* Zn$_{4}$CdS$_{2}$Se$_{3}$ (space group Imm2, No. 44), (100) facet, 5.9 Å thick: HSE06 computed E$_{g}$ (direct) 2.834 eV
* CoTaSi (space group Pnma, No. 62), neutral missing Co atom, supercell size: 24 atoms, reference: pure elements: HSE06 (remark: doubtful: it includes the strain energy of another functional's geometry) formation energy 2.08 eV
* Pt$_{2}$Nb (space group Immm, No. 71), Na incorporated on the Nb sublattice, 1/9 substitution: r2SCAN (remark: doubtful) ΔE$_{sub}$ 2.98 eV
* gamma-silicon nitride (space group Fd$\bar{3}$m, No. 227): AM05 conduction-band effective mass 0.38 m₀; vs measured: Si3N4 (amorphous): electron mass = 0.5 m_e (film, approximate value)
* Al$_{2}$In$_{2}$P$_{3}$As (space group P3m1, No. 156), neutral missing In atom (site 2 of 2), 32 atoms/cell: SOGGA largest atomic spin magnetic moment 0.253 Bohr magnetons
* PtNi2Cu3 (space group P-6m2), (11-20) surface, 7.7 Å film: HISS N(E) within ~0.2 eV of E$_{F}$ 0.226 states/eV per atom, spin polarization near the Fermi level 13.23 %, largest atomic spin magnetic moment 0.992 Bohr magnetons
* barium hexafluoronickelate(IV) (space group R$\bar{3}$m, No. 166), (11$\bar{2}$0) facet, 3.7 Å thick: r²SCAN+rVV10 IP 8.69 eV
* zhangpeishanite (BaFCl), (100) facet, 10.9 Å thick: r2SCAN surface energy γ 0.51 J/m²
* Ni$_{3}$RuSi$_{8}$ (space group Fmmm, No. 69), As incorporated on the Si sublattice, 1/16 substitution: rMS-RPBEl N(E) within ~0.4 eV of E$_{F}$ 0.210 states/eV per atom
* BaAgF6 (space group C2/m), (010) surface, 11.5 Å film: HSE06 (remark: doubtful) WF 8.35 eV
* W$_{2}$V (space group I4/mmm, No. 139), (001) facet, 9.2 Å thick: LDA surface energy γ 4.90 J/m²
* molybdenum ditelluride (space group P$\bar{6}$m2, No. 187): r²SCAN+rVV10 a-axis length 3.540 Å, lattice parameter c 22.02 Å, density 7.319 g/cm^3, average distance from each atom to its closest neighbor 2.720 Å, average interlayer spacing 7.340 Å; vs measured: MoTe2 (hexagonal, P63/mmc): density = 7.7 g/cm³ (298 K)
* calcite-type FeBO3 (space group R-3c), Co substituting for Fe, 1 in 8: AM05 net spin magnetisation per cell 1 Bohr magnetons, largest atomic spin magnetic moment 3.764 Bohr magnetons
* RhRu$_{3}$Zr$_{4}$ (space group Amm2, No. 38): r²SCAN+rVV10 E$_{form}$ -0.64 eV/atom
* Sn$_{2}$Ta (space group I4/mcm, No. 140), (101) facet, 4.3 Å thick: PET-OMat-S (machine-learned potential) (remark: doubtful: the cells may differ in a second way, such as a distortion that only some of them made, so their differences needn't come from the stated change) surface energy γ 0.85 J/m²
* uranium diboride (space group P6/mmm, No. 191), (10$\bar{1}$1) facet, 11.0 Å thick: r2SCAN surface energy γ 2.67 J/m²